MS-PBEl run on BaSiCl4F2 [I4/mmm] (remark: doubtful: the cell and its end members may not have kept one structure) finished: formation energy referenced to the Fm-3m phases of BaSiF6 and BaSiCl6 = -13.22 meV/atom